Relaxed structures from a DFT study of Cu on Zn's site next to Si on Zn's site in ZnO (P63mc)

They can include metastable forms and reference structures, such as a clean host or a free molecule. Learned potentials proposed many of the starting structures, and made any amorphous part.

A periodic cell (CuO150SiZn148, charge +2, net moment 1 μB), relaxed in HSEsol:
300
Lattice="16.0773 0 0 -8.0386 13.9233 0 0 0 15.5023" pbc="T T T"
Zn 3.223 1.866 0.007
Zn -3.234 7.384 0.012
Zn 0.006 7.419 0.004
Zn 6.42 7.365 0.02
Zn 9.659 7.419 0.001
Si -4.808 10.199 0.001
Zn -1.574 10.248 0.021
Zn 4.775 10.197 0.001
Cu 7.75 10.37 0.006
Zn -6.424 13.008 0.033
Zn -3.156 13.001 0.018
Zn 6.405 13.038 0.004
O -4.824 10.211 1.662
O 9.646 7.449 1.946
O 8.006 10.24 1.876
O 0.006 1.849 1.953
O 3.217 1.845 1.965
O 6.427 1.849 1.951
O 9.646 1.858 1.952
O 12.861 1.864 1.954
O -1.612 4.649 1.95
O 1.606 4.638 1.958
O 4.822 4.635 1.96
O 8.04 4.646 1.951
O 11.25 4.655 1.953
O -3.232 7.443 1.951
O -0.011 7.43 1.963
O 3.211 7.424 1.96
O 6.431 7.421 1.973
O -1.627 10.217 1.961
O 1.594 10.21 1.954
O 4.813 10.211 1.958
O -6.417 12.977 1.968
O -3.218 12.976 1.955
O -0.003 12.993 1.953
O 3.215 12.995 1.953
O 6.427 13.003 1.959
Zn 9.572 9.284 2.532
Zn 1.606 0.939 2.597
Zn 4.829 0.935 2.592
Zn 8.043 0.932 2.579
Zn 11.254 0.93 2.575
Zn 14.464 0.943 2.586
Zn -0.005 3.713 2.576
Zn 3.213 3.712 2.585
Zn 6.433 3.71 2.576
Zn 9.646 3.71 2.578
Zn 12.858 3.717 2.579
Zn -1.608 6.492 2.587
Zn 1.603 6.494 2.583
Zn 4.812 6.489 2.589
Zn 8.035 6.488 2.589
Zn 11.242 6.492 2.595
Zn -3.181 9.261 2.593
Zn 0.004 9.279 2.594
Zn 3.201 9.279 2.585
Zn 6.401 9.273 2.582
Zn -4.814 12.107 2.6
Zn -1.588 12.077 2.608
Zn 1.612 12.068 2.581
Zn 4.816 12.07 2.586
Zn 8.019 12.09 2.595
O 4.819 0.915 4.547
O 8.036 0.926 4.541
O 11.254 0.928 4.538
O 14.471 0.927 4.546
O -0.005 3.712 4.539
O 3.213 3.707 4.546
O 6.433 3.712 4.539
O 9.646 3.719 4.54
O 12.857 3.721 4.541
O -1.62 6.508 4.543
O 1.601 6.499 4.544
O 4.822 6.499 4.549
O 8.044 6.509 4.544
O 11.247 6.513 4.545
O -3.244 9.297 4.52
O -0.016 9.286 4.549
O 3.212 9.284 4.545
O 6.44 9.287 4.534
O 9.65 9.31 4.469
O -4.824 12.042 4.525
O 1.604 12.066 4.543
O 4.827 12.065 4.545
O 8.042 12.063 4.541
O 1.609 0.916 4.551
O -1.615 12.064 4.555
Zn -0.001 1.858 5.17
Zn 3.216 1.856 5.174
Zn 6.431 1.856 5.165
Zn 9.646 1.858 5.158
Zn 12.859 1.861 5.161
Zn -1.61 4.643 5.164
Zn 1.605 4.64 5.162
Zn 4.823 4.638 5.164
Zn 8.038 4.644 5.164
Zn 11.25 4.646 5.168
Zn -3.221 7.429 5.177
Zn -0.003 7.425 5.171
Zn 3.211 7.425 5.167
Zn 6.427 7.427 5.169
Zn 9.642 7.447 5.16
Zn -4.84 10.205 5.202
Zn -1.616 10.21 5.18
Zn 1.604 10.211 5.17
Zn 4.821 10.209 5.169
Zn 8.036 10.213 5.177
Zn -6.433 12.991 5.181
Zn -3.217 12.992 5.184
Zn 0.003 12.998 5.173
Zn 3.215 12.996 5.163
Zn 6.428 12.998 5.175
O 3.215 1.85 7.136
O 0.002 1.854 7.133
O 6.428 1.854 7.128
O 9.646 1.858 7.122
O 12.863 1.858 7.126
O -1.609 4.646 7.128
O 1.606 4.64 7.126
O 4.823 4.64 7.127
O 8.039 4.647 7.127
O 11.252 4.652 7.131
O -3.221 7.434 7.135
O -0.007 7.428 7.134
O 3.214 7.426 7.129
O 6.434 7.432 7.133
O 9.646 7.443 7.122
O -1.619 10.209 7.139
O 1.604 10.209 7.132
O 4.828 10.208 7.132
O 8.043 10.211 7.134
O -6.43 12.986 7.14
O -3.222 12.988 7.142
O -0.005 12.992 7.136
O 3.218 12.993 7.127
O 6.438 12.99 7.138
O -4.832 10.208 7.151
Zn 8.04 0.931 7.744
Zn 11.254 0.929 7.74
Zn 14.467 0.93 7.748
Zn -0.002 3.714 7.745
Zn 3.214 3.714 7.743
Zn 6.431 3.714 7.743
Zn 9.645 3.713 7.741
Zn 12.86 3.714 7.742
Zn 1.606 6.496 7.743
Zn 4.822 6.497 7.742
Zn 8.04 6.5 7.747
Zn 3.215 9.282 7.747
Zn 1.611 12.067 7.746
Zn 1.606 0.927 7.755
Zn 4.825 0.929 7.755
Zn -1.611 6.497 7.753
Zn 11.247 6.503 7.755
Zn -3.215 9.28 7.771
Zn -0.001 9.282 7.753
Zn 6.43 9.283 7.762
Zn 9.634 9.281 7.78
Zn -4.825 12.071 7.774
Zn -1.607 12.067 7.762
Zn 4.822 12.066 7.75
Zn 8.037 12.065 7.772
O 1.608 0.921 9.725
O 4.825 0.924 9.724
O 8.039 0.929 9.71
O 11.256 0.927 9.707
O 14.471 0.926 9.716
O -0.001 3.712 9.712
O 3.215 3.711 9.709
O 6.432 3.713 9.71
O 9.646 3.714 9.708
O 12.862 3.715 9.709
O -1.614 6.5 9.723
O 1.606 6.497 9.71
O 4.824 6.496 9.709
O 8.044 6.501 9.718
O 11.25 6.507 9.729
O -3.214 9.281 9.741
O -0.004 9.284 9.722
O 3.218 9.281 9.716
O 6.438 9.284 9.734
O 9.636 9.284 9.748
O -4.822 12.07 9.745
O -1.61 12.064 9.734
O 1.611 12.065 9.713
O 4.828 12.063 9.719
O 8.044 12.059 9.747
Zn -0.002 1.86 10.327
Zn 3.217 1.861 10.325
Zn 6.436 1.86 10.326
Zn 9.65 1.856 10.321
Zn 12.86 1.858 10.321
Zn -1.607 4.637 10.326
Zn 1.608 4.641 10.323
Zn 4.822 4.639 10.322
Zn 8.039 4.638 10.323
Zn 11.253 4.636 10.318
Zn -3.215 7.418 10.343
Zn 0.004 7.422 10.325
Zn 3.215 7.421 10.323
Zn 6.427 7.418 10.326
Zn 9.64 7.421 10.35
Zn -4.826 10.208 10.315
Zn -1.599 10.21 10.341
Zn 1.611 10.21 10.325
Zn 4.819 10.209 10.335
Zn -6.434 13.002 10.348
Zn -3.208 13.002 10.343
Zn 0.011 13 10.322
Zn 3.218 12.997 10.325
Zn 6.425 12.999 10.333
Zn 8.029 10.209 10.371
O 0.007 1.852 12.299
O 3.219 1.854 12.296
O 6.432 1.852 12.298
O 9.652 1.855 12.289
O 12.862 1.858 12.29
O -1.608 4.644 12.297
O 1.608 4.638 12.292
O 4.824 4.635 12.29
O 8.042 4.642 12.295
O 11.254 4.643 12.289
O -3.218 7.442 12.334
O 0 7.425 12.296
O 3.215 7.421 12.292
O 6.43 7.416 12.299
O 9.645 7.446 12.336
O -4.821 10.21 12.304
O -1.619 10.205 12.332
O 1.604 10.209 12.296
O 4.83 10.203 12.311
O -6.413 12.985 12.343
O -3.221 12.986 12.335
O 0.008 12.996 12.293
O 3.224 12.993 12.295
O 6.439 12.993 12.309
O 8.046 10.204 12.371
Zn 1.613 0.944 12.912
Zn 4.826 0.942 12.908
Zn 8.047 0.932 12.905
Zn 11.257 0.928 12.907
Zn 14.466 0.938 12.905
Zn 0.002 3.714 12.906
Zn 3.215 3.716 12.905
Zn 6.432 3.713 12.905
Zn 9.648 3.707 12.903
Zn 12.861 3.711 12.904
Zn -1.596 6.491 12.906
Zn 1.61 6.492 12.906
Zn 4.814 6.486 12.908
Zn 8.031 6.487 12.909
Zn 11.25 6.481 12.904
Zn -3.221 9.288 12.865
Zn 0.011 9.273 12.907
Zn 3.209 9.274 12.904
Zn 6.414 9.254 12.916
Zn 9.659 9.289 12.911
Zn -4.813 12.054 12.864
Zn -1.583 12.077 12.901
Zn 1.618 12.067 12.906
Zn 4.822 12.064 12.911
Zn 8.035 12.083 12.917
O 1.638 0.893 14.885
O 4.806 0.889 14.882
O 8.035 0.927 14.873
O 11.26 0.925 14.875
O 14.477 0.945 14.872
O 0.001 3.713 14.876
O 3.212 3.703 14.874
O 6.432 3.711 14.875
O 9.647 3.716 14.871
O 12.863 3.727 14.872
O -1.63 6.534 14.88
O 1.598 6.495 14.875
O 4.815 6.481 14.876
O 8.066 6.525 14.881
O 11.252 6.511 14.874
O 6.411 9.222 14.911
O -0.045 9.28 14.88
O 3.191 9.269 14.873
O 9.966 9.386 14.95
O -1.605 12.063 14.873
O 1.611 12.058 14.874
O 4.841 12.052 14.882
O 8.075 12.111 14.911
O -3.429 9.439 14.987
O -4.807 11.771 14.979
Zn 0.013 1.858 15.493
Zn 6.431 1.855 15.49
Zn 9.65 1.856 15.49
Zn 12.86 1.87 15.492
Zn -1.605 4.647 15.489
Zn 1.609 4.64 15.497
Zn 4.818 4.628 15.499
Zn 8.043 4.64 15.49
Zn 11.251 4.633 15.493
Zn 3.21 7.412 15.499
Zn 1.592 10.204 15.494
Zn 0.024 13.005 15.495
Zn 3.221 12.992 15.492

A periodic cell (CuO150SiZn148, charge +1), relaxed in HSEsol:
300
Lattice="16.0773 0 0 -8.0386 13.9233 0 0 0 15.5023" pbc="T T T"
Zn 3.206 1.847 0.005
Zn -3.232 7.383 0.01
Zn 0.011 7.417 0.004
Zn 9.65 7.442 0.004
Zn -1.56 10.253 0.025
Zn -6.52 12.944 0.017
Zn -3.18 12.991 0.015
Cu 7.591 10.136 0.279
O -4.784 10.203 1.659
O 0.006 1.853 1.953
O 3.223 1.853 1.965
O 6.426 1.852 1.955
O 9.641 1.863 1.957
O 12.856 1.866 1.955
O -1.609 4.648 1.954
O 1.607 4.639 1.959
O 4.823 4.64 1.96
O 11.255 4.646 1.956
O 8.04 4.651 1.952
O -3.22 7.438 1.953
O -0.006 7.43 1.965
O 3.211 7.425 1.954
O 6.431 7.431 1.959
O 9.666 7.434 1.956
O -1.611 10.22 1.967
O 1.595 10.214 1.956
O 4.809 10.214 1.957
O -6.406 12.996 1.958
O -3.215 12.977 1.957
O -0.005 12.999 1.959
O 3.208 13.001 1.956
O 6.424 13.012 1.965
O 8.093 10.262 2.117
Zn 1.61 0.942 2.585
Zn 4.827 0.934 2.589
Zn 8.04 0.936 2.582
Zn 11.252 0.934 2.575
Zn 14.462 0.942 2.576
Zn -0.001 3.71 2.575
Zn 3.217 3.716 2.582
Zn 6.433 3.716 2.573
Zn 9.643 3.717 2.578
Zn 12.862 3.714 2.581
Zn -1.601 6.489 2.589
Zn 1.61 6.494 2.579
Zn 4.822 6.501 2.573
Zn 8.033 6.504 2.575
Zn 11.256 6.482 2.595
Zn -3.164 9.259 2.591
Zn 0.013 9.278 2.596
Zn 3.21 9.282 2.574
Zn 6.431 9.297 2.572
Zn 9.634 9.26 2.573
Zn -4.822 12.101 2.582
Zn -1.59 12.08 2.608
Zn 1.611 12.071 2.58
Zn 4.82 12.071 2.572
Zn 8.029 12.122 2.608
O 1.615 0.925 4.545
O 4.821 0.917 4.548
O 8.035 0.928 4.545
O 11.251 0.934 4.54
O 14.47 0.938 4.542
O -0.002 3.713 4.541
O 3.215 3.71 4.545
O 6.433 3.711 4.538
O 9.647 3.72 4.542
O 12.861 3.721 4.544
O -1.614 6.506 4.547
O 1.602 6.497 4.542
O 4.824 6.497 4.539
O 8.047 6.506 4.537
O 11.261 6.503 4.548
O -3.227 9.294 4.52
O 3.209 9.284 4.54
O 6.433 9.284 4.544
O 9.688 9.288 4.521
O -4.816 12.042 4.515
O 1.6 12.068 4.543
O 4.822 12.071 4.54
O -0.011 9.283 4.552
O -1.612 12.065 4.558
O 8.047 12.091 4.572
Zn 8.048 10.216 5.129
Zn 0.002 1.856 5.165
Zn 3.218 1.86 5.173
Zn 6.429 1.859 5.168
Zn 9.645 1.861 5.161
Zn 12.86 1.861 5.161
Zn -1.606 4.642 5.168
Zn 1.607 4.64 5.163
Zn 4.825 4.642 5.158
Zn 8.037 4.646 5.16
Zn 11.254 4.641 5.172
Zn -3.216 7.428 5.179
Zn 0.002 7.423 5.174
Zn 3.215 7.426 5.155
Zn 6.43 7.428 5.157
Zn 9.65 7.429 5.166
Zn -4.817 10.211 5.21
Zn -1.608 10.212 5.183
Zn 1.607 10.213 5.165
Zn 4.822 10.213 5.153
Zn -6.419 13 5.177
Zn -3.218 12.993 5.181
Zn 0.003 13 5.176
Zn 3.214 12.999 5.155
Zn 6.423 13.006 5.166
O 0.004 1.854 7.13
O 3.216 1.851 7.137
O 6.426 1.855 7.132
O 9.644 1.86 7.126
O 12.862 1.86 7.126
O -1.607 4.644 7.133
O 1.606 4.639 7.128
O 4.822 4.637 7.123
O 8.038 4.643 7.124
O 11.255 4.649 7.136
O -3.216 7.432 7.139
O -0.004 7.426 7.137
O 3.212 7.424 7.119
O 6.434 7.424 7.123
O 9.652 7.429 7.126
O -1.614 10.21 7.142
O 1.601 10.211 7.128
O 4.821 10.211 7.119
O 8.049 10.21 7.103
O -6.418 12.993 7.136
O -3.219 12.99 7.14
O -0.007 12.995 7.139
O 3.21 12.999 7.12
O 6.432 12.998 7.129
O -4.815 10.213 7.157
Zn 8.039 0.933 7.748
Zn 11.254 0.93 7.742
Zn 14.469 0.931 7.747
Zn 0 3.71 7.749
Zn 3.216 3.713 7.746
Zn 6.43 3.715 7.745
Zn 9.644 3.715 7.746
Zn 12.862 3.712 7.75
Zn 1.61 6.495 7.746
Zn 4.821 6.497 7.733
Zn 8.041 6.498 7.743
Zn 3.215 9.28 7.734
Zn 6.435 9.287 7.725
Zn 9.638 9.28 7.749
Zn 1.61 12.068 7.746
Zn 4.82 12.07 7.733
Zn 8.039 12.064 7.734
Zn 1.606 0.927 7.759
Zn 4.823 0.929 7.759
Zn -1.608 6.495 7.759
Zn 11.252 6.5 7.764
Zn -3.209 9.278 7.779
Zn 0.002 9.282 7.756
Zn -4.823 12.073 7.78
Zn -1.608 12.068 7.765
O 1.605 0.918 9.726
O 4.822 0.922 9.728
O 8.036 0.931 9.714
O 11.253 0.931 9.707
O 14.47 0.927 9.712
O -0.001 3.707 9.716
O 3.214 3.707 9.713
O 6.43 3.714 9.712
O 9.645 3.716 9.712
O 12.861 3.713 9.716
O -1.613 6.497 9.728
O 1.606 6.493 9.712
O 4.817 6.492 9.697
O 8.049 6.499 9.71
O 11.253 6.505 9.735
O -3.21 9.278 9.747
O -0.004 9.282 9.725
O 3.208 9.276 9.698
O 6.433 9.284 9.694
O 9.647 9.278 9.713
O -4.825 12.068 9.746
O -1.613 12.065 9.737
O 1.607 12.066 9.711
O 4.82 12.072 9.695
O 8.042 12.063 9.704
Zn -0.004 1.852 10.337
Zn 3.21 1.855 10.335
Zn 6.431 1.862 10.331
Zn 9.648 1.858 10.326
Zn 12.862 1.852 10.329
Zn -1.606 4.633 10.333
Zn 1.608 4.637 10.33
Zn 4.82 4.642 10.327
Zn 8.037 4.643 10.329
Zn 11.253 4.636 10.328
Zn 0.005 7.421 10.33
Zn 3.217 7.424 10.324
Zn 6.426 7.422 10.3
Zn -4.831 10.203 10.318
Zn -1.599 10.211 10.348
Zn 1.614 10.211 10.327
Zn 4.817 10.214 10.297
Zn 8.036 10.21 10.321
Zn 0.008 13 10.326
Zn 3.218 12.998 10.323
Zn 6.429 12.99 10.322
Zn -3.214 7.416 10.353
Zn 9.64 7.429 10.351
Zn -6.447 12.991 10.352
Zn -3.215 12.999 10.352
O 0.001 1.843 12.306
O 3.206 1.846 12.304
O 6.424 1.854 12.301
O 9.646 1.861 12.293
O 12.865 1.853 12.295
O -1.607 4.639 12.303
O 1.605 4.635 12.297
O 4.818 4.636 12.293
O 8.038 4.647 12.298
O 11.255 4.644 12.297
O -3.216 7.438 12.342
O 0.001 7.422 12.3
O 3.215 7.424 12.291
O 6.427 7.409 12.259
O 9.645 7.452 12.331
O -4.821 10.203 12.298
O -1.617 10.205 12.335
O 1.602 10.211 12.295
O 4.806 10.219 12.255
O 8.059 10.194 12.287
O -6.428 12.967 12.333
O -3.231 12.981 12.341
O 0 12.999 12.295
O 3.211 13 12.288
O 6.432 12.982 12.283
Zn 6.419 9.28 12.846
Zn 1.601 0.914 12.922
Zn 4.818 0.938 12.913
Zn 8.042 0.936 12.909
Zn 11.254 0.929 12.911
Zn 14.466 0.908 12.917
Zn 0.001 3.701 12.913
Zn 3.213 3.709 12.911
Zn 6.428 3.718 12.909
Zn 9.643 3.714 12.909
Zn 12.861 3.705 12.911
Zn -1.595 6.487 12.913
Zn 1.616 6.491 12.91
Zn 4.825 6.498 12.91
Zn 8.024 6.505 12.906
Zn 11.241 6.488 12.915
Zn -3.224 9.288 12.872
Zn 0.015 9.273 12.91
Zn 3.222 9.283 12.906
Zn 9.638 9.304 12.937
Zn -4.833 12.045 12.871
Zn -1.591 12.076 12.908
Zn 1.614 12.068 12.908
Zn 4.819 12.063 12.903
Zn 8.011 12.034 12.957
O 6.3 9.215 14.76
O 1.631 0.865 14.893
O 4.804 0.885 14.886
O 8.028 0.935 14.875
O 11.244 0.938 14.877
O 14.466 0.919 14.881
O 0.001 3.698 14.882
O 3.212 3.691 14.879
O 6.43 3.711 14.878
O 9.639 3.724 14.875
O 12.863 3.719 14.877
O -1.624 6.526 14.886
O 1.602 6.489 14.878
O 4.818 6.477 14.875
O 8.062 6.534 14.877
O 11.253 6.504 14.883
O -0.038 9.277 14.882
O 3.18 9.277 14.871
O 10.053 9.333 14.923
O -1.609 12.069 14.878
O 1.594 12.066 14.876
O 4.798 12.072 14.867
O 8.021 12.055 14.881
O -3.379 9.437 14.99
O -4.793 11.757 14.976
Zn 0.005 1.829 15.488
Zn 6.42 1.857 15.493
Zn 9.64 1.867 15.494
Zn 12.863 1.853 15.491
Zn -1.603 4.637 15.491
Zn 1.61 4.632 15.497
Zn 4.815 4.632 15.498
Zn 11.251 4.631 15.495
Zn 8.034 4.659 15.488
Zn 3.22 7.423 15.489
Zn 6.422 7.433 15.493
Si -4.775 10.184 15.498
Zn 1.596 10.211 15.494
Zn 4.797 10.214 15.485
Zn 0.013 13.014 15.499
Zn 3.206 13.003 15.493
Zn 6.427 12.964 15.493
